Simulation summary

half-monolayer (2×1) phase of O in triply coordinated sites on Mo(110), surface Mo atom (bonded to O and 10 Mo, and to F of the adsorbate; 1.1 Å below the adsorbate-free surface's top heavy atom; one of 4 alike) beside the adsorbed product of the step WF6 → WF5* + F*, coverage 0.89 per nm² by r²SCAN ΔSCF on r²SCAN+rVV10 geometries (remark: its lab check passed, but had no case like this; the product may have lower forms) => Fermi-referenced Mo 3d5/2 XPS binding energy calibrated to a single measured peak 228.10 eV, ΔEB(Mo 3d5/2) relative to the substrate line 0.21 eV, initial-state contribution to the Mo 3d5/2 core-level shift relative to the substrate peak 0.34 eV, final-state (screening) contribution to the Mo 3d5/2 binding energy shift from the substrate line -0.13 eV